First-principles data

Compound, Symmetry, Case, Functional, Remark, Result
ordered Hf₀.₅Zr₀.₅O₂, Pc, "Sr incorporated on the Hf sublattice, polar orthorhombic phase, Hf and Zr in alternate (001) planes, charge 0, atom: Sr with 8 O at 2.34 to 2.88 Å, part of the defect", PBEsol ΔSCF on r2SCAN geometries, "such values missed their lab check, which had only other elements", Sr 3d BE shift referenced to the strontium-on-hafnium defect with charge -2 1.20 eV
gaseous TaF5(OMe2), -, name: (dimethyl ether)pentafluorotantalum, G0W0@ωB97X-D3(BJ)//ωB97X-D3(BJ), not checked against measurements, "negative of the energy of occupied level 13 relative to vacuum, counted from the highest, degenerate levels grouped 18.1 eV; negative of the energy of occupied level 14 relative to vacuum, counted from the highest, degenerate levels grouped 18.6 eV; negative of the energy of occupied level 15 relative to vacuum, counted from the highest, degenerate levels grouped 23.0 eV; negative of the energy of occupied level 16 relative to vacuum, counted from the highest, degenerate levels grouped 25.1 eV; negative of the energy of occupied level 17 relative to vacuum, counted from the highest, degenerate levels grouped 34.0 eV; negative of the energy of occupied level 18 relative to vacuum, counted from the highest, degenerate levels grouped 35.6 eV"
β-ZrF₄(100) with one ZrF₄ adunit, -, "reaction Zr(HCOO)2* + 2 F* → ZrF2(HCOO)2(g) at the added Zr atom (originally bonded to 6 F), simulation cell with a 1.54 nm² cross-section parallel to the surface", ωB97M-V//r2SCAN+rVV10, not checked against measurements, desorption energy of the volatile etch product 3.44 eV
bare monoclinic-phase ZrO₂ (-111) substrate, -, "C atom (bonded to 3 H and C; one of 3 alike) of intact adsorbed dicobalt hexacarbonyl tert-butylacetylene, adsorption density 0.75 nm⁻²", r2SCAN on r2SCAN+rVV10 geometries, "at best metastable, as a reacted form is lower", ground-state Bader charge of C 0.07 e; atoms-in-molecules (AIM) charge on C with the core vacancy present and its charge counted -1.06 e; extra electrons in the adsorbate's Bader volumes with the core hole relative to the ground state (overestimate of charge transfer) 0.13; max–min spread in initial-state C 1s chemical shifts among like atoms 0.21 eV
amorphous indium zinc oxide with an atomic In:Zn ratio of 1:5, -, "O atom (bonded to 2 In and 2 Zn; 3.66 Å from the defect) at interstitial H (charge +1; as a hydroxyl; nearest metals Zn at 2.3 Å, Zn at 2.4 Å, Zn at 2.8 Å, Zn at 2.8 Å and Zn at 2.8 Å)", r2SCAN, such values missed their lab check; a learned potential made the glass, ¹⁷O quadrupolar coupling constant C_Q -1.90 MHz; quadrupolar asymmetry parameter η_Q 0.56
InSb (F-43m) with O on 3.12% of the Sb sites (4.5×10²⁰ cm⁻³), -, "periodic array of neutral dopants, at the undoped r2SCAN+rVV10 lattice, no spin-orbit coupling", HSE06 on r2SCAN geometries, not checked against measurements; its carriers are neither clearly free nor bound; the conduction band edge is ill-defined, doping-induced shift of the lowest level of the split conduction band edge -0.845 eV; unfolding weight of the lowest-energy CBM sublevel 46 %; energy of the second-lowest split conduction-band-edge level in the doped crystal relative to the undoped edge 0.449 eV; spectral weight of the first excited sublevel of the split conduction band minimum (CBM) 40 %; doping-induced conduction band edge shift ΔE_c for the third split level from the bottom 1.417 eV; spectral weight of the third-lowest level into which the conduction band edge splits 8 %
SiH₂Cl₂ adsorbate on the CoSi(100) slab with mixed Co–Si termination and a pre-existing adlayer of 3.4 CO units per nm², -, 1.17 nm² of surface per periodic cell, r2SCAN+rVV10//rev-vdW-DF2, the same calculation in rev-vdW-DF2 missed its lab check on clean surfaces; the slab's lower magnetic state isn't used, "adsorption energy, with more negative values meaning stronger binding -1.98 eV"
periclase (MgO), -, "Na–Sc complex (Na(Mg)–Sc(Mg)), minimum-energy configuration at every charge state", HSE06, not checked against measurements, "change in defect formation energy at -1.5% volumetric strain under hydrostatic deformation, charge state 0 133 meV; change in defect formation energy at +1.5% volumetric strain under hydrostatic deformation, charge state 0 -129 meV; ΔE_f at -2% biaxial strain in the (001) plane, lowest-energy defect orientation, q = 0 247 meV; ΔE_f at +2% biaxial strain in the (001) plane, lowest-energy defect orientation, q = 0 -222 meV; change in defect formation energy at -1% strain under uniaxial stress along [110] for charge state 0, most favorable orientation 54 meV; change in defect formation energy at +1% strain under uniaxial stress along [110] for charge state 0, most favorable orientation -57 meV"